Simulation summary

At the r2SCAN+rVV10 level, GdScCCl2 [P3m1] shows a net magnetization of 0.81 T.

At the r2SCAN+U level, VP4O12 [C2/c] shows a net magnetization of 0.056 T.

At the r2SCAN+U level, monoclinic Pb₂VO(SeO₃)₃ [P2₁/c] shows a net magnetization of 0.049 T.

According to r2SCAN+U, rhombohedral Tl₂HgPuCl₆ [R3] has a net magnetization of 0.12 T.

According to r2SCAN+U, K2NaMnF6 [I4/mmm] has a net magnetization of 0.33 T.

According to r2SCAN, rhombohedral Sr₂MgNi₁₆ [R3m] has a net magnetization of 0.41 T and a spin polarization at EF of -71 %.

At the r2SCAN+U level, Tl2UI4F2 [C2/m] shows a net magnetization of 0.072 T.

At the r2SCAN+U level, monoclinic Sc₂CrF₈ [C2/m] shows a net magnetization of 0.33 T.

At the r2SCAN+rVV10 level, monoclinic KAmSiSe₄ [P2₁] shows a net magnetization of 0.35 T.

According to r2SCAN, monoclinic Ni₅Pt₄ [C2/m] has a net magnetization of 0.58 T and a spin polarization at EF of -72 %.

According to r2SCAN+rVV10, triclinic CuH₂C₁₀O₄F₁₂ [P1̄] has a net magnetization of 0.036 T.

According to r2SCAN, tetragonal Ca₅Ga₂Sb [I4/mcm] has a net magnetization of 0.098 T and a spin polarization at EF of 5 %.

According to r2SCAN+U, monoclinic CrH₂P₃O₁₀ [P2₁/c] has a net magnetization of 0.19 T.

According to r2SCAN+U, Li3MnNbO6 [C2] has a net magnetization of 0.32 T.

According to r2SCAN, Sc6PdAl3 [P21/m] has a net magnetization of 0.078 T and a spin polarization at EF of 4 %.

At the r2SCAN+U level, monoclinic Rb₃CeY₂O₆ [C2/m] shows a net magnetization of 0.055 T.

At the r2SCAN+U level, monoclinic Tl₂PbV₃F₁₂ [C2/m] shows a net magnetization of 0.12 T and a spin polarization at EF of 23 %.

According to r2SCAN, tetragonal Li₂EuSiS₄ [I4̄2m] has a net magnetization of 0.51 T.

At the r2SCAN+U+rVV10 level, MgMn5I12 [C2/m] shows a net magnetization of 0.095 T.

At the r2SCAN level, trigonal Cs₃Na₂CuF₉ [P3̄m1] shows a net magnetization of 0.12 T and a spin polarization at EF of 12 %.

According to r2SCAN, Ti3Ta3Sn2 [Pmm2] has a net magnetization of 0.29 T and a spin polarization at EF of 7 %.

At the r2SCAN level, tetragonal Pd₉Ag₂Au [P4/mmm] shows a net magnetization of 0.074 T and a spin polarization at EF of -14 %.

At the r2SCAN level, TlCu2ZrF8 [C2/m] shows a net magnetization of 0.060 T and a spin polarization at EF of -100 %.

At the r2SCAN level, Gd3Pt [Pnma] shows a net magnetization of 2.40 T and a spin polarization at EF of 20 %.